r²SCAN gives EuAl2Ge2 (space group #164) (remark: metallic, and in good metals electrons carry most of the heat) a bulk-to-shear modulus ratio of 1.45, a longitudinal speed of sound of 4.79 km s⁻¹, a v_t of 2.87 km s⁻¹, an average acoustic velocity of 3.18 km s⁻¹, a Debye temp. of 337 K and a minimum lattice thermal conductivity of 0.74 W/m·K.